DFT results

| formula | symmetry | case | method | remark | result |
|---|---|---|---|---|---|
| trigonal potassium hexafluorogermanate | - | As-for-Ge substitution (AsGe), in the growth limit that most favours this defect | r2SCAN with HSE06 band edges | further charges may be stable | formation energy with Fermi level at valence band top (charge +1) -4.75 eV; formation energy with Fermi level at valence band top (charge 0) 0.85 eV; formation energy with Fermi level at valence band top (charge -1) 6.44 eV |
| M'-lutetium tantalate | - | Ta-on-Lu antisite (TaLu), in the growth limit that most favours this defect | r2SCAN with HSE06 band edges | - | formation energy with Fermi level at valence band top (charge +2) -7.08 eV; formation energy with Fermi level at valence band top (charge +1) -3.00 eV; formation energy with Fermi level at valence band top (charge 0) 1.86 eV; formation energy with Fermi level at valence band top (charge -1) 6.85 eV; formation energy with Fermi level at valence band top (charge -2) 11.98 eV; formation energy with Fermi level at valence band top (charge -3) 17.53 eV |
| monoclinic AgAuO₂ | P2₁/c | native Au interstitial (Auᵢ), atomic chemical potentials pinned by the products of host decomposition | r2SCAN with HSE06 band edges | further charges may be stable | formation energy with Fermi level at valence band top (charge +2) 0.92 eV; formation energy with Fermi level at valence band top (charge +1) 0.47 eV; formation energy with Fermi level at valence band top (charge 0) 2.20 eV |
| rhombohedral Li₈PbO₆ (octalithium plumbate) | R3̄ | Cr-for-Li substitution (CrLi), 18f position, fractional coordinates 0.02, 0.37, 0.88, synthesis conditions most favouring the defect | r2SCAN with HSE06 band edges | further charges may be stable | formation energy with Fermi level at valence band top (charge +5) -3.63 eV; formation energy with Fermi level at valence band top (charge +4) -3.74 eV; formation energy with Fermi level at valence band top (charge +3) -3.23 eV; formation energy with Fermi level at valence band top (charge +2) -0.78 eV; formation energy with Fermi level at valence band top (charge +1) 1.90 eV; formation energy with Fermi level at valence band top (charge 0) 4.94 eV |
| triclinic RuMo₂Se₄ | P1̄ | vacancy on the Ru sublattice (VRu), in the growth limit that most favours this defect | r2SCAN with HSE06 band edges | further charges may be stable | formation energy with Fermi level at valence band top (charge 0) 2.91 eV; formation energy with Fermi level at valence band top (charge -1) 3.08 eV; formation energy with Fermi level at valence band top (charge -2) 3.87 eV |
| orthorhombic TlLaGeSe₄ | Pbca | vacancy on the La sublattice (VLa), in the growth limit that most favours this defect | r2SCAN+rVV10 with HSE06 band edges | further charges may be stable | formation energy with Fermi level at valence band top (charge +1) 1.79 eV; formation energy with Fermi level at valence band top (charge -1) 2.33 eV; formation energy with Fermi level at valence band top (charge -3) 4.09 eV |
| tetradymite-type Bi₂Te₂Se | - | Se-on-Bi antisite (SeBi), in the growth limit that most favours this defect | r2SCAN+rVV10 with HSE06 band edges | - | formation energy with Fermi level at valence band top (charge +1) 0.97 eV; formation energy with Fermi level at valence band top (charge 0) 1.26 eV; formation energy with Fermi level at valence band top (charge -1) 1.74 eV |
| triclinic Ca₂TiSnSi₂O₁₀ | P1̄ | Li-for-Ca substitution (LiCa), in the growth limit that most favours this defect | r2SCAN with HSE06 band edges | - | formation energy with Fermi level at valence band top (charge +1) 1.62 eV; formation energy with Fermi level at valence band top (charge 0) 1.74 eV; formation energy with Fermi level at valence band top (charge -1) 3.26 eV |